Simulation summary

Compound & Symmetry & Functional & Largest ω$_{LO}$ among the polar modes [cm-1] \\
\hline
GaScNiO$_{4}$ & Imma & r2SCAN+U and HSE06 & 733 \\